DFT results

At the r2SCAN+rVV10 level, Ga-substituted wurtzite Al0.67Sc0.33N (16.7% cation-site substitution) ((0001) film at 0% biaxial strain, one quasi-random Al24Sc16Ga8N48 cell, uniform polarization reversal through the layered hexagonal structure) shows a half of the polarisation reversal 2P_s along the c-axis of 112.7 μC/cm², an average relative displacement of anions and cations on polarization reversal of 1.089 Å and a path-averaged Z* per anion of -3.02 e.
At the GGA-PBEsol level, Y-substituted wurtzite GaN (16.7% cation-site substitution) ((0001) film at 0% biaxial strain, one quasi-random Ga40Y8N48 cell, uniform polarization reversal through the layered hexagonal structure) shows a half of the polarisation reversal 2P_s along the c-axis of 120.5 μC/cm².
According to r²SCAN, wurtzite-phase Ga0.75Sc0.25N in which 2.08% vacancies on the cation sublattice are compensated by 2.08% vacancies on the nitrogen sublattice (stress-free, one quasi-random Ga35Sc12N47 cell, uniform polarization reversal through the layered hexagonal structure) has a half of the polarisation reversal 2P_s along the c-axis of 112.4 μC/cm².
According to r2SCAN+rVV10, polar orthorhombic (Pca21) HfO2 ((001) film at +1% biaxial strain, uniform polarization reversal with the polar and spacer layers swapping roles) (remark: not checked against measurements) has a half of the polarisation reversal 2P_s along the c-axis of 50.5 μC/cm².